{"formula": "InAl3P4", "sg": "P-43m", "xc": "derived from a search for surface states (r2SCAN)", "semilocal Eg(surface)/Eg(bulk) [%]": 77}
{"formula": "ordered Hg0.125Cd0.875Te", "sg": "F-43m", "xc": "derived from a search for surface states (r2SCAN+rVV10)", "semilocal Eg(surface)/Eg(bulk) [%]": 100}
{"formula": "AgBeAlTe3", "sg": "P21", "xc": "derived from a search for surface states (r2SCAN+rVV10)", "semilocal Eg(surface)/Eg(bulk) [%]": 98}
{"formula": "Zn5BeGa2Al10O24", "sg": "C2", "xc": "derived from a search for surface states (r2SCAN)", "semilocal Eg(surface)/Eg(bulk) [%]": 86}
{"formula": "BaHfN2", "sg": "P4/nmm", "xc": "derived from a search for surface states (r2SCAN)", "semilocal Eg(surface)/Eg(bulk) [%]": 78}
{"formula": "MgBeTe2", "sg": "Pna21", "xc": "derived from a search for surface states (r2SCAN)", "remark": "may differ on a face or cut of like energy", "semilocal Eg(surface)/Eg(bulk) [%]": 99}
{"formula": "ScAl7N8", "sg": "Cm", "xc": "derived from a search for surface states (r2SCAN)", "semilocal Eg(surface)/Eg(bulk) [%]": 50}
{"formula": "BaMg3Ga2Ge2O10Cl2", "sg": "P-1", "xc": "derived from a search for surface states (r2SCAN)", "remark": "may differ on a face or cut of like energy", "semilocal Eg(surface)/Eg(bulk) [%]": 87}
{"formula": "Be2Ga5P5Se2", "sg": "R3m", "xc": "derived from a search for surface states (r2SCAN)", "remark": "may differ on a face or cut of like energy", "semilocal Eg(surface)/Eg(bulk) [%]": 73}
{"formula": "ordered Mg0.8Cd0.2O", "sg": "R-3m", "xc": "derived from a search for surface states (r2SCAN)", "semilocal Eg(surface)/Eg(bulk) [%]": 88}
{"formula": "ZnBeS2", "sg": "I-42d", "xc": "derived from a search for surface states (r2SCAN)", "remark": "may differ on a face or cut of like energy", "semilocal Eg(surface)/Eg(bulk) [%]": 98}
{"formula": "In2Se2S", "sg": "I41md", "xc": "derived from a search for surface states (r2SCAN+rVV10)", "semilocal Eg(surface)/Eg(bulk) [%]": 0.00}
{"formula": "PoO(TeO3)", "sg": "Pnma", "xc": "derived from a search for surface states (r2SCAN+rVV10)", "remark": "may differ on a face or cut of like energy", "semilocal Eg(surface)/Eg(bulk) [%]": 98}
{"formula": "Ga2Ge2O7", "sg": "P21/c", "xc": "derived from a search for surface states (r2SCAN)", "semilocal Eg(surface)/Eg(bulk) [%]": 91}
{"formula": "Al4Ge3O12", "sg": "C2/c", "xc": "derived from a search for surface states (r2SCAN)", "remark": "may differ on a face or cut of like energy", "semilocal Eg(surface)/Eg(bulk) [%]": 96}
{"formula": "PbI2", "sg": "I41/amd", "xc": "derived from a search for surface states (r2SCAN+rVV10)", "remark": "may differ on a face or cut of like energy", "semilocal Eg(surface)/Eg(bulk) [%]": 99}
{"formula": "AgGaSi3H2Br2Cl", "sg": "P-1", "xc": "derived from a search for surface states (r2SCAN)", "semilocal Eg(surface)/Eg(bulk) [%]": 100}
{"formula": "SrMg2As2", "sg": "P63/mmc", "xc": "derived from a search for surface states (r2SCAN)", "remark": "may differ on a face or cut of like energy", "semilocal Eg(surface)/Eg(bulk) [%]": 98}
{"formula": "Mg2ZnBeTe4", "sg": "Pm", "xc": "derived from a search for surface states (r2SCAN+rVV10)", "remark": "may differ on a face or cut of like energy", "semilocal Eg(surface)/Eg(bulk) [%]": 100}
{"formula": "InPO4", "sg": "Pnma", "xc": "derived from a search for surface states (r2SCAN)", "remark": "may differ on a face or cut of like energy", "semilocal Eg(surface)/Eg(bulk) [%]": 89}
{"formula": "BaMgO2", "sg": "P3121", "xc": "derived from a search for surface states (r2SCAN)", "remark": "may differ on a face or cut of like energy", "semilocal Eg(surface)/Eg(bulk) [%]": 65}
{"formula": "ordered Mg0.75Zn0.25O", "sg": "P63/mmc", "xc": "derived from a search for surface states (r2SCAN)", "semilocal Eg(surface)/Eg(bulk) [%]": 99}
{"formula": "CdBeTe2", "sg": "I-42d", "xc": "derived from a search for surface states (r2SCAN+rVV10)", "remark": "may differ on a face or cut of like energy", "semilocal Eg(surface)/Eg(bulk) [%]": 100}
{"formula": "YAsO4", "sg": "Cmcm", "xc": "derived from a search for surface states (r2SCAN)", "remark": "may differ on a face or cut of like energy", "semilocal Eg(surface)/Eg(bulk) [%]": 95}